formula, case, theory, shortest distance from the molecule's Si to the surface's H [Å]
Ge(100)-(2×1):H with one H per dimer atom, "SiH2Cl2 adsorbed, surface cell area 1.28 nm²", r2SCAN+rVV10, 2.96